Within PBEsol ΔSCF on r2SCAN+rVV10 geometries, a surface Ti atom (bonded to 7 Si, and to C of the adsorbate; level with the adsorbate-free surface's top heavy atom) beside intact adsorbed SiMe3(NHSiMe3) on bare C54-TiSi2(001) (coverage 0.64 per nm²) (remark: its lab check passed, but had no case like this; the thin slab distorts; the surface is metastable, as it has a lower form; its calibration, in a metal, may not carry over; a bond of the surface opens) is found to have a Ti 2p3/2 core-level binding energy (CLBE, Fermi-level reference, aligned to one measured peak) of 453.89 eV.
A surface Ti atom (bonded to 5 N, and to O of the adsorbate; 0.5 Å above the adsorbate-free surface's top heavy atom) beside adsorbed atomic O on bare TiN(100) (coverage 0.86 per nm²) was studied in r2SCAN ΔSCF on r2SCAN+rVV10 geometries (remark: its lab check passed, but had no case like this; its calibration, in a metal, may not carry over; a bond of the surface opens), where its Ti 2p3/2 core-level binding energy (CLBE, Fermi-level reference, aligned to one measured peak) equals 455.08 eV.